Computed values

crystal, space group, theory, E_f [eV/atom]
Na2S2Zn, "P42/mcm, No. 132", HSE06, -1.0
Rh3Te2, Cmcm, PBE, -0.2